Calculated properties

When trigonal Mn6SSe4Te (space group P3m1) (constrained to the Zn6SSe4Te lattice) is calculated with PBEsol, the D(E) averaged from about 0.4 eV below to about 0.4 eV above E_F is 0.692 states/eV per atom, the spin polarisation near the Fermi level is -24.97 % and the maximum spin magnetic moment on a single atom is 4.121 μB.